{"formula": "CaBaO2", "sg": "Pnma", "case": "Rb replacing Ba (RbBa), on 1 of 8 sublattice sites", "xc": "r2SCAN+D3(BJ)", "remark": "doubtful: it includes the strain energy of another functional's geometry", "ΔE_sub [eV]": 4.15}
{"formula": "YIr2GaSi", "sg": "P4/nmm", "xc": "BEEF-vdW", "near-Fermi-level density of states (DOS, window half-width ≈ 0.4 eV) [states/eV per atom]": 0.516}
{"formula": "AgSr2GeSi2", "sg": "Fmmm", "case": "Ga replacing Si (GaSi), on 1 of 8 sublattice sites", "xc": "HSE", "ΔE_sub [eV]": 0.09}
{"formula": "Li2PtBr6", "sg": "P-31m", "xc": "r2SCAN+D3(BJ)", "orientationally averaged effective hole mass (harmonic average) [mₑ]": 1.656}
{"formula": "Nb4CrN5", "sg": "I4/m", "xc": "MACE-MPA-0 (machine-learned potential)", "enthalpy of formation [eV atom⁻¹]": -0.84}
{"formula": "Ba2CaMg3", "sg": "P4/mmm", "case": "Sr substituting for Ca, 1 in 4", "xc": "PET-OMat-S (machine-learned potential)", "ΔE_sub [eV]": 0.04}
{"formula": "Cu4Ge2SeSTe4", "sg": "Cm", "xc": "HSE12s", "calculated bandgap [eV]": 0.00}
{"formula": "MoNbTa6", "sg": "Cmmm", "case": "W replacing Mo (WMo), on 1 of 4 sublattice sites", "xc": "HSE", "near-Fermi-level density of states (DOS, window half-width ≈ 0.4 eV) [states/eV per atom]": 1.007}
{"formula": "Mg3RuPd2In2Ge", "sg": "Amm2", "xc": "GGA-PBEsol", "enthalpy of formation [eV atom⁻¹]": -0.41}
{"formula": "CrMnAs", "sg": "P4/nmm", "case": "Ti substituting for Mn, 1 in 8", "xc": "GGA-PBEsol", "remark": "doubtful", "ΔE_sub [eV]": -1.30}
{"formula": "YGeS", "sg": "I4/mmm", "case": "Si replacing Ge (SiGe), on 1 of 10 sublattice sites", "xc": "HISS", "near-Fermi-level density of states (DOS, window half-width ≈ 0.4 eV) [states/eV per atom]": 0.259}
{"formula": "Sc2Cu2In", "sg": "P4/mbm", "case": "(100) surface, 3.6 Å film", "xc": "r²SCAN", "γ_surf [J/m^2]": 1.52}
{"formula": "HfAt4", "sg": "P-1", "case": "Bi replacing Hf (BiHf), on 1 of 6 sublattice sites", "xc": "r2SCAN+D3(BJ)", "lattice parameter a [angstrom]": 7.384, "unit-cell parameter b [angstrom]": 8.169, "c lattice constant [angstrom]": 8.134, "doped-site bond distance d_avg, averaged over the 6 nearest neighbours [angstrom]": 3.177, "change in cell volume per atom [%]": 0.541}
{"formula": "yttrium trifluoride (YF3)", "sg": "P-3c1", "xc": "GGA-PBEsol", "calculated bandgap [eV]": 7.68}
{"formula": "Pb14Pt3Pd3", "sg": "R3m", "xc": "r²SCAN", "near-Fermi-level density of states (DOS, window half-width ≈ 0.4 eV) [states/eV per atom]": 0.483}
{"formula": "Rb2PdH2", "sg": "I4/mmm", "xc": "GGA-PBEsol", "remark": "without LO-TO splitting", "highest phonon wavenumber at q = 0 (without LO–TO splitting) [cm⁻¹]": 1688}
{"formula": "Ag3La5", "sg": "P4/mmm", "case": "(110) surface plane, film thickness 13.3 Å", "xc": "r2SCAN+D3(BJ)", "near-Fermi-level density of states (DOS, window half-width ≈ 0.2 eV) [states/eV per atom]": 1.076}
{"formula": "Co8NbTa3", "sg": "P-4m2", "case": "Zr replacing Ta (ZrTa) (next to 12 Co and 4 Ta), on 1 of 6 sublattice sites", "xc": "DFT-LDA", "near-Fermi-level density of states (DOS, window half-width ≈ 0.4 eV) [states/eV per atom]": 1.534, "degree of spin polarisation around E_F [%]": -6.03, "total spin moment per cell [Bohr magnetons]": 3.269, "largest local spin magnetic moment μ_spin [Bohr magnetons]": 0.229}
{"formula": "iron dinitride (FeN2)", "sg": "Pnnm", "case": "O replacing N (ON), on 1 of 16 sublattice sites", "xc": "optB86b-vdW", "near-Fermi-level density of states (DOS, window half-width ≈ 0.4 eV) [states/eV per atom]": 0.770}
{"formula": "K4AuCuAs2", "sg": "C2/m", "xc": "r²SCAN", "volume [Å³ per atom]": 28.4}
{"formula": "ZnSc6Te2", "sg": "P-62m", "xc": "GGA-PBEsol", "remark": "without LO-TO splitting", "highest phonon wavenumber at q = 0 (without LO–TO splitting) [cm⁻¹]": 243}
{"formula": "Sn6Au3Pd", "sg": "P21/c", "case": "(001) surface plane, film thickness 14.4 Å", "xc": "r²SCAN", "remark": "doubtful: the cells may differ in a second way, such as a distortion that only some of them made, so their differences needn't come from the stated change", "work function Φ [eV]": 4.23}
{"formula": "TiCr2", "sg": "Fd-3m", "case": "In substituting for Ti, 1 in 8", "xc": "r²SCAN", "near-Fermi-level density of states (DOS, window half-width ≈ 0.4 eV) [states/eV per atom]": 0.733}
{"formula": "AuRb3K2O2Te", "sg": "Pmm2", "xc": "GGA-PBEsol", "remark": "doubtful", "conduction-band effective mass [mₑ]": 0.95}